DFT results

Si (space group #227), uniaxial tension along [100] superimposed on a constant hydrostatic tensile stress of 2 GPa, other stress components relaxed, stress and strain relative to the hydrostatic state by RPBE (remark: not checked against measurements) -> theoretical tensile strength, taken at the first true-stress peak 24.2 GPa, engineering tensile strain at peak stress 27.5 %